We ran PET-MAD-S 1.6 (machine-learned potential) on a neutral vacancy on the nitrogen sublattice (next to 2 Nb and 4 Ti) in monoclinic NbTi₄N₅ (C2/m) (30-atom host supercell, chemical potentials taken from the elemental phases) and found that its formation energy E_f is 1.94 eV.
When a neutral vacancy on the sulfur sublattice in rhombohedral YTlS₂ (R3̄m) (28-atom host supercell, chemical potentials taken from the elemental phases) is calculated with LDA (remark: doubtful: it includes the strain energy of another functional's geometry), the formation energy E_f is 4.18 eV.
We ran PET-OMat-S (machine-learned potential) on a neutral vacancy on the silicon sublattice (4-fold site) in tetragonal AuSrSi₃ (I4mm) (biaxially strained by +0.75% in the (001) plane (ordered-cell indices), supercell of 25 atoms, chemical potentials of the pure elements) and found that its formation energy E_f is 0.25 eV.
When a neutral hydrogen interstitial in monoclinic SnGeO₄ (P2/c) (24-atom host supercell, chemical potentials taken from the elemental phases) is calculated with SevenNet-l3i5+D3(BJ) (machine-learned potential), the formation energy E_f is 0.85 eV.
When a neutral fluorine interstitial in monoclinic Mo₂W₂Se₇Te (Cm) (24-atom host supercell, chemical potentials taken from the elemental phases) is calculated with LDA (remark: doubtful: it includes the strain energy of another functional's geometry), the formation energy E_f is -0.99 eV.
When a neutral vacancy on the oxygen sublattice in spinel Ga₂CdO₄ (28-atom host supercell, chemical potentials taken from the elemental phases) is calculated with LDA (remark: doubtful: it includes the strain energy of another functional's geometry), the formation energy E_f is 4.27 eV.
We ran vdW-DF-C09 on a neutral O vacancy in CaO (I4/mmm) (under +3% of biaxial strain in the (001) plane, 32-atom cell, O-rich) (remark: doubtful: it includes the strain energy of another functional's geometry) and found that its formation energy E_f is 7.17 eV.
We ran rev-vdW-DF2 on a neutral Hf interstitial in Hf2ZrS4Se2 (C2/m) (27-atom cell, from the pure elements) (remark: doubtful: it includes the strain energy of another functional's geometry) and found that its formation energy E_f is -1.36 eV.
We ran GGA-PBE on a neutral C vacancy (next to 3 Mo and 3 W) in W2MoC3 (P-6m2) (24-atom cell, from the pure elements) and found that its formation energy E_f is 2.60 eV.
We ran r²SCAN on a neutral vacancy on the gallium sublattice in rhombohedral AlGaO₃ (R3̄) (40-atom host supercell, chemical potentials taken from the elemental phases) and found that its formation energy E_f is 9.60 eV.
We ran r²SCAN on a neutral Au vacancy in AuCuO (Cmme) (24-atom cell, from the pure elements) (remark: doubtful: it includes the strain energy of another functional's geometry) and found that its formation energy E_f is -0.11 eV.
When neutral aluminum on the nickel site in cubic SnAl₃Ni₄ (Im3̄m) (32-atom host supercell, chemical potentials taken from the elemental phases) is calculated with LDA (remark: doubtful: it includes the strain energy of another functional's geometry), the formation energy E_f is 1.84 eV.
We ran PBE+D4 on a neutral O vacancy (site 3 of 6) in InGa3O6 (Cm) (30-atom cell, from the pure elements) (remark: doubtful: it includes the strain energy of another functional's geometry) and found that its formation energy E_f is 4.21 eV.
We ran PET-OMat-S (machine-learned potential) on a neutral Ca vacancy in 6R-CaGe2 (R-3m) (24-atom cell, Ca-rich) and found that its formation energy E_f is 2.41 eV.
When a neutral Al vacancy (site 4 of 5) in InAl5N6 (Cm) (36-atom cell, from the pure elements) is calculated with r²SCAN, the formation energy E_f is 9.23 eV.
We ran PBE+D3(BJ) on neutral selenium on the tellurium site in triclinic Ga₂In₂Se₃Te (P1) (biaxially strained by +1% in the (100) plane (ordered-cell indices), supercell of 32 atoms, chemical potentials of the pure elements) and found that its formation energy E_f is -0.43 eV.